formula; space group; case; method; calculated band gap [eV]; observed
rhombohedral HfRh₂Sb₂Zr; R3m, no. 160; -; DFT (PBEsol); 1.17; -
triclinic GeN₂OSi; P1, no. 1; -; TASK; 5.16; -
rhombohedral barium titanate; R3m, no. 160; +2% biaxial strain parallel to (101̄0); RS-DDH; 4.02; unstrained BaTiO3 (P4mm): band gap 3.05 eV (approximate value)
Sr3CaNi4C4; I-42m; -; r2SCAN meta-GGA; 0.00; -
trigonal Au₃In₂Ni; P3̄m1, no. 164; -; r2SCAN meta-GGA; 0.00; -
As5AlN3P3; P3m1; -; HSE06 hybrid DFT; 0.00; -
hexagonal GaNiO₃; P6₃/mmc, no. 194; -; DFT (PBEsol); 0.00; -
SnPb2O4; P1; +4.5% biaxial strain in the (001) plane; PBE0; 3.29; -
tetragonal InSc₂Zr; P4/mmm, no. 123; +1% biaxial strain parallel to (001); HSE06 hybrid DFT; 0.00; -
NbMoCu6; P4/mmm; on the lattice of NbMoAl6; HSE06 hybrid DFT; 0.00; -
monoclinic AlGeHf₂Si; Cm, no. 8; -; r2SCAN meta-GGA; 0.00; -
rhombohedral AlGeSe; R3̄m, no. 166; -; HSE06+D3(BJ); 1.43; -